{"compound": "Na7TaAs4", "space_group": "P-43m, cubic", "method": "at 0 K, r2SCAN+rVV10", "maximum rij^S [pm/V]": 0.87, "constant-strain EO figure of merit n³r in the most favorable direction [pm/V]": 11.8, "maximum clamped n³r/ε (ε along the applied field) [pm/V]": 0.71}